(100) TiTe4 surface (P4/mcc), terminated by Te over Te and Ti; r²SCAN+rVV10; direction-averaged surface stress (tensile positive): -0.4 N/m
(10-10) Zr3ON surface (R-3), terminated by Zr3ON over Zr3ON; r2SCAN; direction-averaged surface stress (tensile positive): 0.4 N/m
(101) Sc4SbTe4 surface (C2/m), terminated by Sc4SbTe4 over Sc4SbTe4; r²SCAN+rVV10; direction-averaged surface stress (tensile positive): 0.8 N/m
(102) Pt2ZnAl surface (P4/mmm), terminated by Pt2ZnAl over Pt2ZnAl; r2SCAN; direction-averaged surface stress (tensile positive): 3.9 N/m
(001) ZrNiSi surface (Pnma), terminated by Zr over Si; r2SCAN; direction-averaged surface stress (tensile positive): 2.6 N/m
(01-18) ZrNb3C4 surface (R-3m), terminated by ZrNb3C4 over ZrNb3C4; r2SCAN; direction-averaged surface stress (tensile positive): 3.3 N/m
(10-110) GeSb2Se4 surface (R-3m), terminated by Se over Sb; r²SCAN+rVV10; direction-averaged surface stress (tensile positive): 0.0 N/m
(001) KTlBr4 surface (Pnna), terminated by 2 Br over TlBr2; r²SCAN+rVV10; direction-averaged surface stress (tensile positive): 0.0 N/m
(104) Sc4Pd3Zn surface (P4/mmm), terminated by Sc4Pd3Zn over Sc4Pd3Zn; r2SCAN; direction-averaged surface stress (tensile positive): 1.6 N/m
(010) BaLaSi2 surface (Cmcm), terminated by Ba over 2 Si; r2SCAN; direction-averaged surface stress (tensile positive): 0.8 N/m
(11-20) ZnGa4As4S surface (R3m), terminated by ZnGa4As4S over ZnGa4As4S; r2SCAN; direction-averaged surface stress (tensile positive): 0.5 N/m
Zr6CoGa2 (P-62m), (10-10) surface, ending in Zr over Ga; r2SCAN; direction-averaged surface stress (tensile positive): 1.4 N/m